DFT results

Task: estimate the PBEsol ΔSCF on r²SCAN+rVV10 geometries result for a surface Ti atom (bonded to 5 N, and to O of the adsorbate; 0.2 Å above the adsorbate-free surface's top heavy atom) beside the adsorbed product of the step Ti(OiPr)4 → Ti(OiPr)3* + OiPr* on bare TiN(100) surface (coverage = 0.86/nm2) (remark: its lab check passed, but had no case like this; not fully relaxed in its magnetic state; its calibration, in a metal, may not carry over; the product may have lower forms).
Answer: Ti 2p3/2 binding energy (referenced to the Fermi level, calibrated to one measured line) 455.26 eV

Task: estimate the ωB97X-D3(BJ) result for the reactant complex of the gas-phase abstraction Ni(tmeda)Cl2 + OH → Ni(CH3N(CH2)CH2CH2N(CH3)CH3)Cl2 + H2O (doublet; tmeda: tetramethylethylenediamine) (remark: spin-contaminated).
Answer: carbon–hydrogen distance for the bond that the reaction cleaves 1.09 angstrom, Mayer bond order (MBO) of the C–H bond cleaved during the reaction 0.95, r_O–H (bond formed during the reaction) 2.12 angstrom and Mayer bond order for the oxygen–hydrogen bond established in the course of the reaction 0.00

Task: estimate the HISS + transition-state theory with a kT/h prefactor result for a Si dangling bond (backed by three Si) near the interface of Al2O3 on Si(001) (0.9 Å into the Si from interface 1, the upper (001) face of Si against Al2O3, total charge 0, reaction: Si-H + NH3 → Si-NH2 + H2) (remark: one path at one site in one model; an end point may not be fully relaxed; more than one step, with one saddle converged; not checked against measurements).
Answer: log10(k_reverse [s⁻¹]) at 125 °C, incl. ZPE -7.4 and log10(k_reverse [s⁻¹]) at 400 °C, incl. ZPE 1.1

Q: What does HSE give for substitutional Zr on the Hf site in orthorhombic hafnium oxide (HfO2) in Pca21 (charge -1, spin 1/2, about C1 symmetry, nucleus: Hf with 7 O at 2.07 to 2.34 Å, 3.27 Å from the atom with the most spin) (remark: the electron may be partly the host's own)?
A: The spin-up minus spin-down electron count in the atom's Voronoi cell is 0.096 electrons, the local p-channel spin population (PAW-sphere projection) is 0.001 electrons and the d-projected spin magnetization within the atom's PAW sphere is 0.083 electrons.

Q: What does GGA-PBEsol give for the band of the antisymmetric N-C stretch of CH3 bonded to N (mixed with the rock of CH3 bonded to N; the higher in wavenumber of 2 such; 2 modes per cell) at the reacting site after the step O-Mo(NMe2)3* → O-MoH(NMe2)2* + MeN=CH2 (earlier: Mo(NMe2)4 binds at O-H and loses NMe2 as HNMe2) on low-cristobalite SiO2(101) (single-silanol coverage: 4.9 nm⁻²) (1.6 nm² supercell) (remark: not checked against measurements; the product may have lower forms; rough, from few k-points)?
A: The infrared band strength per cell, summed over the two in-plane axes is 5.6 km/mol.

Task: estimate the rev-vdW-DF2 result for an ordered monolayer of the thiol C4H10S (R-SH → RS* + ½ H2, R = butyl) on bare Nb(110) (5.21 molecules per nm², 2 per cell).
Answer: gauche defect count of the molecular tails 0 per cell, mean number of surface anchoring bonds 3.5 per molecule and mean bond length between adsorbate S and surface Nb 2.52 angstrom

Task: estimate the r²SCAN+rVV10 result for the band of the antisymmetric C-H stretch of CH2 bonded to C and Ru (2 modes per cell) at the reacting site after the step Ru(dmbd)(CO)3 → Ru(dmbd)(CO)2* + CO* (dmbd = 2,3-dimethylbutadiene) on Al(111) with no preadsorbed species (1.1 nm² supercell) (remark: the product may have lower forms).
Answer: avg. bond length (stretching bonds) 1.086 angstrom and Cartesian spring constant between the bonded atoms along the internuclear axis 32.0 eV/Å²

Task: estimate the rev-vdW-DF2 on r²SCAN+rVV10 geometries result for the reaction Ge-Se + NH3 → Ge-NH2 + H-Se of one molecule with one Ge-Se bond in amorphous GeSe (mean over 3 typical bonds) (remark: the same calculation in r2SCAN+rVV10 missed its lab check on reaction energies; a learned potential made the glass; many such bonds gave no path; at some sites the attacked bond doesn't fully break).
Answer: ΔEr with respect to the isolated gas molecule and the empty glass host (exothermic if < 0) 1.15 eV

Task: estimate the optB88-vdW//rev-vdW-DF2 result for the reaction Co(tmeda)Cl2* + H* → Co(tmeda)Cl* + HCl* on Co/Si-terminated CoSi2(110) (tmeda: tetramethylethylenediamine) (remark: this method puts whole depositions too far uphill).
Answer: reaction energy relative to isolated adsorbed species, without coadsorbate interactions 0.46 eV

Task: estimate the r²SCAN ΔSCF on r²SCAN+rVV10 geometries result for an O atom (bonded to C, and to Si of the surface; accepting an H bond from O) of intact adsorbed hexafluoroacetylacetone (enol) on bare β-Si3N4 (0001) surface (coverage = 0.67/nm2) (remark: not checked against measurements; the surface is metastable, as it has a lower form; at best metastable, as a reacted form is lower).
Answer: core-level O 1s binding-energy shift relative to O bonded to C in gaseous Hhfac -0.77 eV, initial-state part of the O 1s shift (relative to O bonded to C in gaseous Hhfac) 0.43 eV and screening (final-state) part of the O 1s binding-energy shift vs. O bonded to C in gas-phase hexafluoroacetylacetone -1.20 eV

Q: What does rev-vdW-DF2//r²SCAN+rVV10 give for initially bare Mo(211), after adsorbing 12.4 N per nm² (0.97 nm² cell) (remark: a rebuilt layer, which a real surface needn't reach; r2SCAN+rVV10 missed its lab check on level shifts; r2SCAN+rVV10's magnetism here may be an artefact)?
A: The WF is 5.14 eV and the Δφ vs. the unmodified surface is 0.78 eV.

Q: What does r²SCAN on HSE06 geometries give for substitutional Ga on the Ti site paired with a vacant O site in rutile titanium dioxide (charge 0, spin 1/2, about C1 symmetry, nucleus: Ti with 6 O at 2.00 to 2.02 Å, with the most spin) (remark: hardly checked against measurements for such a metal; the defect's images may have set the spin's place; the orbital term is left out, and may be large; in a test radical the isotropic part was over 25% off the all-electron value)?
A: The axial component of the ⁴⁷Ti hyperfine tensor, (A∥ − a_iso)/2 is 7.94 MHz.

Task: estimate the r²SCAN result for a Ga atom (neighbours O at 1.84, 1.85 and 1.93 Å; H at 1.57 Å; nearest metal In at 2.98 Å; 1.57 Å from the defect) at an O vacancy holding one H (charge +1; as H on metal; the missing O was bonded to 1 In and 2 Ga; nearest metals Ga at 1.7 Å, Ga at 2.1 Å, In at 2.5 Å, Ga at 3.0 Å and Zn at 3.6 Å) in amorphous indium gallium zinc oxide with an atomic ratio of In:Ga:Zn = 3:2:1 (remark: such values missed their lab check; a learned potential made the glass).
Answer: gallium-71 quadrupolar coupling C_Q 24.6 MHz and asymmetry parameter η of the electric field gradient tensor 0.16

Q: What does r²SCAN give for the N interstitial paired with a vacant vanadium site in tetragonal vanadium trialuminide (Al3V) in I4/mmm (Al3Ti-type structure)?
A: The relaxation volume in a 256-site supercell is 3.0 Å^3, the minimum interatomic distance between the defect atom and Al is 1.92 angstrom and the N–vacancy-centre distance is 1.71 angstrom.

Task: estimate the transition-state theory on r²SCAN+rVV10 with PBEsol's prefactor result for a single Sn adatom at an A step (with a square microfacet) of Ru(0001) (remark: this method missed its lab check on barriers; the slab's magnetism may be an artefact).
Answer: jump rate per path over the step edge to the lower terrace at 25 °C 3.6e+06 s⁻¹, jump rate per path over the step edge to the lower terrace at 100 °C 4.6e+07 s⁻¹, jump rate per path over the step edge to the lower terrace at 250 °C 8.3e+08 s⁻¹ and jump rate per path over the step edge to the lower terrace at 400 °C 4.1e+09 s⁻¹

Q: What does PBE0-D3(BJ)/SMD//B3LYP-D4 with no outer waters give for the aqueous conversion of [Mn(C2H3O2)(OH)(H2O)4] (distorted octahedral, sextet, ligand bound by 1 carboxyl O) to [Mn(C2H3O2)(OH)(H2O)2] (trigonal bipyramidal, sextet, ligand bound by 2 carboxyl O) (balanced by liquid water; ligand, in any protonation state: acetate) (remark: not checked against measurements)?
A: The standard Gibbs energy change (ΔG°, 25 °C) is -10.9 kJ/mol.

Q: What does harmonic transition-state theory on optB88-vdW//rev-vdW-DF2 give for the reaction TiF4* + SiI3* → TiF3* + SiFI3* on Si/Ti-terminated C54-TiSi2(131) (axes a < b < c) (remark: the same calculation in rev-vdW-DF2 missed its lab check on barriers; only an estimate, as no saddle converged)?
A: The log10 of the forward reaction rate per site in s⁻¹ at unit coverages and 200 °C is -3.4, the log10 of the forward reaction rate per site in s⁻¹ at unit coverages and 300 °C is -0.7 and the log10 of the forward reaction rate per site in s⁻¹ at unit coverages and 400 °C is 1.2.

Task: estimate the transition-state theory on r²SCAN+rVV10 with PBEsol's prefactor result for isolated Au_ad on Ti(0001) (biaxial tension, ε = 1.5%) (remark: not checked against measurements; only a scale, as the barrier is under 3 kT).
Answer: hop frequency per pathway in the easiest direction at 250 °C 1.3e+11 s⁻¹ and hop frequency per pathway in the easiest direction at 400 °C 2.3e+11 s⁻¹

Q: What does HSE give for O at an interstitial site in amorphous InGaZnO4 formed by cooling at 270 K/ps (site where it relaxes to a peroxide ion at charge 0, O bonded to In (2.15 Å), In (2.21 Å), Zn (2.36 Å) and its partner O to Zn (1.99 Å), Zn (2.12 Å)) (remark: a learned potential made the glass; not checked against measurements, and a related check on crystals missed; a single hole may be bound too weakly; one site in one model; a lower form of another sort isn't counted)?
A: The E_CBM - E(-1/0) is 0.37 eV, the E_CBM - E(-2/-1) is 1.42 eV, the E(-1/0) - E_VBM is 2.15 eV and the E(-2/-1) - E_VBM is 1.11 eV.

Q: What does RPBE//rev-vdW-DF2 give for CH3C(O)CHCCH2 on the Al/Cu-terminated η2-CuAl(001) surface, with a the longest and b the shortest cell axis (remark: the same calculation in rev-vdW-DF2 missed its lab check)?
A: The surface binding energy of the adsorbate, Eb (negative if bound) is -2.09 eV and the formation energy taking CH4(g), H2O(g) and H2(g) as reference states is 5.66 eV.

Q: What does HSE give for B on Si's site next to vanadium (V, which isn't a vacancy) on Si's site in 4H-SiC in P63mc (4H polytype, charge -1, spin 1/2, on the hexagonal site of Si and the quasi-cubic site of Si, about C1 symmetry, nucleus: V with 4 C at 1.95 to 2.02 Å, part of the defect and with the most spin) (remark: not checked against measurements; the sign means little, as η is near 1)?
A: The CQ(⁵¹V) is -6.24 MHz and the ηQ is 0.91.

Q: What does rev-vdW-DF2 give for an ordered monolayer of the carboxylic acid C12H22O2 (R-COOH → RCOO* + H*, R = undec-10-enyl, H* on a surface anion) on adsorbate-free wurtzite-structure ZnO(10-10) (3.98 × 10¹⁴ molecules/cm², 2 per cell)?
A: The gauche defect count of the molecular tails is 0 per cell, the mean number of surface anchoring bonds is 1.5 per molecule and the mean bond length between adsorbate O and surface Zn is 1.98 angstrom.

Task: estimate the rev-vdW-DF2 with HSE06 band edges result for Mn on W's site in WO3 in P21/c (with the pure elements as reservoirs) (remark: not checked against measurements).
Answer: formation energy with the Fermi level at midgap 5.08 eV and thermodynamically stable charge state at EF = E_VBM + Eg/2 -1 e

Task: estimate the r²SCAN result for near-interface C_O plus H in an a-HfO2/a-InGaZnO4 stack (z = 6.1 Å into amorphous InGaZnO4, with z = 0 at interface 1) (remark: one site in one model; includes a wider rearrangement of the stack; an unsure charge correction; the passivant doesn't stay bonded at the defect; its depth differs with its charge; not checked against measurements).
Answer: EB, positive when bound, relative to interstitial H 5.8 Å deep in amorphous InGaZnO4, EF = E_VBM of amorphous InGaZnO4 -0.33 eV, E_bind (> 0 if bound) relative to interstitial H 5.8 Å into amorphous InGaZnO4, EF at mid-gap (a-InGaZnO4) -0.33 eV and binding energy (positive if bound) relative to interstitial H 5.8 Å into the amorphous InGaZnO4, Fermi level at the CBM of amorphous InGaZnO4 -0.33 eV